α-cristobalite SiO2(101) terminated by 4.9 non-geminal single silanol groups per nm², reaction O-H* + CoCp(CO)2 → O-Co(CO)2* + CpH (first ligand exchange), surface supercell of 1.63 nm²; transition-state theory on HSE06-D3(BJ)//r2SCAN+rVV10 (remark: r2SCAN+rVV10 missed its lab check on barriers; a spin crossing wasn't calculated); log10 k (s⁻¹) for barrier crossing from the adsorbed state, 100 °C: -13.5; log10 k (s⁻¹) for barrier crossing from the adsorbed state, 200 °C: -8.0; log10 k (s⁻¹) for barrier crossing from the adsorbed state, 300 °C: -4.5; log10 k (s⁻¹) for barrier crossing from the adsorbed state, 400 °C: -2.0
Ge(100)-p(2×2) with tilted dimers and no adsorbates, reaction H2S → SH* + H* (dissociative adsorption), surface supercell of 1.28 nm²; transition-state theory on r2SCAN+rVV10 (remark: this method missed its lab check on barriers); log10 k (s⁻¹) for barrier crossing from the adsorbed state, 100 °C: 10.5; log10 k (s⁻¹) for barrier crossing from the adsorbed state, 200 °C: 10.7; log10 k (s⁻¹) for barrier crossing from the adsorbed state, 300 °C: 10.9; log10 k (s⁻¹) for barrier crossing from the adsorbed state, 400 °C: 11.1
hydroxylated anatase TiO2(001) with 4.7 terminal OH/nm², reaction O-H* + O-Ti(OMe)3* → (O)2Ti(OMe)2* + MeOH (later ligand exchange; following O-H* + Ti(OMe)4 → O-Ti(OMe)3* + MeOH; the grafted Ti is bonded to one O and one OH of the surface), surface supercell of 1.28 nm²; transition-state theory on rev-vdW-DF2//r2SCAN+rVV10 (remark: r2SCAN+rVV10 missed its lab check on barriers; may be largely strain; the products lie above the transition state); log10 k (k in s⁻¹) at 100 °C: 3.2; log10 k (k in s⁻¹) at 200 °C: 5.0; log10 k (k in s⁻¹) at 300 °C: 6.2; log10 k (k in s⁻¹) at 400 °C: 7.0
otherwise H-covered Si(001)-2×1, reaction C3H7* → H* + C3H6(g) (β-hydride elimination; the group's β H atom goes to the Si atom that bore the alkyl) at the two atoms of one dimer (Si-C3H7 and Si-H), 2.36 nm² cell; transition-state theory on rev-vdW-DF2//r2SCAN+rVV10 (remark: not checked against measurements); log₁₀ k at 400 °C (barrier crossing, k in s⁻¹): -7.9; log₁₀ k at 600 °C (barrier crossing, k in s⁻¹): -2.9; log₁₀ k at 800 °C (barrier crossing, k in s⁻¹): 0.2; log₁₀ k at 1000 °C (barrier crossing, k in s⁻¹): 2.4
otherwise clean InN(10-10) surface, reaction Al(CH3)2* → AlCH3* + CH3* (decomposition of an adsorbed fragment; the group's CH3 moves to a surface In atom that is three or more bonds from its site, and its Al atom bonds to a surface N atom that is two bonds from its site) at two bonded surface atoms (In-H and N-Al(CH3)2), surface supercell of 1.61 nm²; transition-state theory on rev-vdW-DF2//r2SCAN+rVV10 (remark: r2SCAN+rVV10 missed its lab check on barriers); log10(k/s⁻¹) from an intermediate at 400 °C: 11.4; log10(k/s⁻¹) from an intermediate at 550 °C: 11.6; log10(k/s⁻¹) from an intermediate at 700 °C: 11.7
a-Al2O3 with a surface fluorine concentration of 7.2 at./nm², etch step *AlF + *O + HF(g) + H2O(g) → *AlF-F + *O-H + H2O(g) (HF splitting its H-F bond over AlF and O, with H2O as the proton's relay), at a site with one Al whose initial F bond is 1.78 Å and whose O bonds are 1.80, 1.88, 1.88 and 1.88 Å, lateral cell area 1.11 nm²; transition-state theory on rev-vdW-DF2//r2SCAN+rVV10 (remark: not checked against measurements; a barrierless path may exist; a higher saddle may lie on the way; a lower path may exist; a surface atom is also pulled from its site; one patch of a glass that a learned potential made; one site of one small amorphous model; the products lie above the transition state; the saddle covers only a later part of the step; the surface is metastable, as it has a lower form); barrier-crossing rate constant from the first point on the reaction path at 25 °C, expressed as log10(k/s⁻¹): 8.6; barrier-crossing rate constant from the first point on the reaction path at 250 °C, expressed as log10(k/s⁻¹): 10.7; barrier-crossing rate constant from the first point on the reaction path at 600 °C, expressed as log10(k/s⁻¹): 11.9
β-phase Si3N4(0001) at coverages of 6.0 NH2 nm⁻² and 6.0 NH nm⁻², reaction N-TaCl4* + N2H4 → N-TaCl3(NHNH2)* + HCl (co-reactant's ligand exchange; following N-H* + TaCl5 → N-TaCl4* + HCl; the grafted Ta is bonded to one N of the surface; one surface proton has also moved), simulation cell of area 1.50 nm²; transition-state theory on HSE06-D3(BJ)//r2SCAN+rVV10 (remark: r2SCAN+rVV10 missed its lab check on barriers; a higher saddle may lie on the way; other bonds change too; the products lie above the transition state); log10 k for the surface reaction of the adsorbed reactant (k in s⁻¹, 400 °C): 2.0
Si0.5Ge0.5(100) surface with OH on the Si atom and H on the Ge atom of every dimer, on alternating sides of the dimer row, etch step (*Ge)(*GeH)(*Si)Si(OH) + HF(g) + HF(g) → (*Ge)(*Si)SiF(OH) + *GeH2 + HF(g) (HF breaking the Si-Ge dimer bond, with a second HF as the proton's relay), attack on the 2.46 Å bond of Si, initial distances to O, Si, Ge and Ge of 1.66, 2.36, 2.40 and 2.46 Å respectively, 1.22 nm² slab cell; transition-state theory on r2SCAN+rVV10 (remark: this method missed its lab check on barriers; a higher saddle may lie on the way; one random arrangement of the alloy); log₁₀ of the surface reaction rate constant k (s⁻¹) from the adsorbed state at 25 °C: -11.2; log₁₀ of the surface reaction rate constant k (s⁻¹) from the adsorbed state at 250 °C: -0.9; log₁₀ of the surface reaction rate constant k (s⁻¹) from the adsorbed state at 600 °C: 4.6